Within r²SCAN on r²SCAN+rVV10 geometries, an Al atom (in CH3Al; bonded to C, and to 3 O of the surface) of reacted AlHMe2 (split into CH3Al (on O), H (on Al) and CH3 (on Al)) on clean (0001) face of Al2O3 in the alpha phase (adsorbed at a surface density of 0.73 × 10¹⁴ per cm²) (remark: other products may be lower) is found to have a net Bader charge of the aluminum atom in the ground state of 2.39 e, an atoms-in-molecules (AIM) charge on Al with the core vacancy present and its charge counted of 2.65 e and an adsorbate Bader electron gain in the core-hole state (overstates charge transfer) of 0.35.

Within r2SCAN, a nitrogen–aluminum divacancy (V(N)–V(Al)) in wurtzite AlN in P63mc (charge state -2) (remark: the vacancy's electrons may be shared out unevenly) is found to have a Bader charge of one Al atom 2.3 Å from the defect center (3rd highest of 3 distinct values at that distance) of 1.79 e, a q_Bader(Al) for one atom at 2.3 Å from the defect center (2nd highest in value of 3 site types there) of 1.86 e, a q_Bader(Al) for one atom at 2.3 Å from the defect center (maximum over the 3 site types there) of 1.94 e, a mean Bader charge per atom for 2 N atoms lying 2.6 Å from the defect center of -2.32 e, a QTAIM charge of a single N atom 2.7 Å away from the defect centre of -2.34 e and a QTAIM charge of a single N atom 2.9 Å away from the defect centre of -2.40 e.